Computed values

r²SCAN+rVV10 gives the etch step (*O)3SiF + HCl(g) + NH3(g) → (*O)2SiClF + *OH + NH3(g) (HCl breaking the Si-O back bond, with NH3 as the proton's relay) on single-silanol-terminated (101) surface of α-cristobalite SiO2 with a hydroxyl density of 4.9 nm⁻² (1.63 nm² cell) (remark: a proton is already shared or passed in the adsorbed state; the saddle covers only a later part of the step) a barrier ZPE correction (referenced to the adsorbed initial state) of -0.11 eV. r²SCAN+rVV10 gives the reaction N-ZrCl(NH2)2* + NH3 → N-Zr(NH2)3* + HCl (co-reactant's ligand exchange; following N-H* + ZrCl4 → N-ZrCl3* + HCl and then N-ZrCl3* + NH3 → N-ZrCl2(NH2)* + HCl and then N-ZrCl2(NH2)* + NH3 → N-ZrCl(NH2)2* + HCl; the grafted Zr is bonded to one N and three NH2 of the surface) on β-Si3N4(0001) (NH2: 6.0/nm², NH: 6.0/nm²) (1.50 nm² cell) a ZPVE correction to ΔE‡ referenced to the adsorbed reactants of 0.01 eV, a zero-point correction to ETS − E(separated reactants) of 0.08 eV, a ZPE(adsorbed pre-reaction complex) − ZPE(separated reactants) of 0.07 eV and a zero-point energy correction to the reaction energy (separated reactants to separated products) of -0.11 eV.